HSE06 on r2SCAN geometries run on amorphous In-Ga-Zn oxide (In:Ga:Zn = 10:1:1), O atom (bonded to 2 In and 2 Zn; 3.38 Å from the defect) at an O vacancy (charge 0; the missing O was bonded to 2 In and 1 Zn; nearest metals In at 1.7 Å, In at 1.9 Å, Zn at 2.1 Å, In at 3.4 Å and In at 3.5 Å) (remark: such values missed their lab check; a learned potential made the glass; it may ionize in a larger cell) finished: quadrupole coupling C_Q of ¹⁷O = 1.45 MHz
LAK on r2SCAN geometries run on amorphous In-Ga-Zn-O (In:Ga:Zn = 1:1:2), O atom (bonded to 3 In and 1 Zn; 3.01 Å from the defect) at an O vacancy (charge +2; the missing O was bonded to 1 Ga and 2 Zn; nearest metals Zn at 1.9 Å, Zn at 2.1 Å, Ga at 2.6 Å, Ga at 3.1 Å and Zn at 3.2 Å) (remark: such values missed their lab check; a learned potential made the glass) finished: quadrupole coupling C_Q of ¹⁷O = 3.16 MHz
r2SCAN with semicore states run on InGaZnO₄ in a low-density amorphous state at 5.53 g/cm³, O atom (bonded to 1 In and 2 Ga at 1.84 to 2.09 Å), defect-free, quenched sample 6 (remark: such values missed their lab check; a learned potential made the glass) finished: quadrupole coupling C_Q of ¹⁷O = 5.65 MHz
LAK on r2SCAN geometries run on amorphous In-Zn oxide (In:Zn = 1:5), O atom (bonded to 2 In and 2 Zn; 3.16 Å from the defect) at an O vacancy (charge 0; the missing O was bonded to 3 In; nearest metals In at 1.8 Å, In at 1.9 Å, In at 2.3 Å, Zn at 3.1 Å and Zn at 3.2 Å) (remark: such values missed their lab check; a learned potential made the glass) finished: quadrupole coupling C_Q of ¹⁷O = -2.44 MHz